DFT results

## oxygen vacancy in amorphous InGaZnO4, 168-atom sample no. 4
HSE06 + transition-state theory with r²SCAN prefactors results
remark: a learned potential made the glass; not checked against measurements
common logarithm of the defect's diffusion coefficient in cm² s⁻¹, charge state +2, 100 °C: -21.4
common logarithm of the defect's diffusion coefficient in cm² s⁻¹, charge state +2, 200 °C: -17.1
common logarithm of the defect's diffusion coefficient in cm² s⁻¹, charge state +2, 300 °C: -14.3
common logarithm of the defect's diffusion coefficient in cm² s⁻¹, charge state +2, 400 °C: -12.3